Within one-shot HSE06 on r2SCAN+rVV10 orbitals and geometries, a freestanding (110)-oriented rutile TiO2 (P42/mnm) film 6 cation layers thick (2×1 cell with bare faces: 1 Si substituted for Ti, 38 Å² cell, dopant layer = 2nd cation layer from the surface) (remark: not checked against measurements; one-shot gaps come out too wide in this compound; the k-mesh can miss a band edge) is found to have a dopant-side electron affinity of 4.49 eV, an electron affinity of the far surface of 4.39 eV and a computed energy gap (counting any surface states) of 3.82 eV.
a free-standing (01-11) La2O3 slab (hexagonal, P-3m1) comprising 6 cation layers (1 × (3 O → 2 N) per face per 55 Å² cell, 2×1 surface cell, indices w.r.t. the 3.9 × 3.9 × 6.1 Å cell) was studied in r2SCAN+rVV10 (remark: not checked against measurements; the k-mesh can miss a band edge), where its electron affinity E_vac − EC (bulk EC, avg. of both faces) equals 0.22 eV.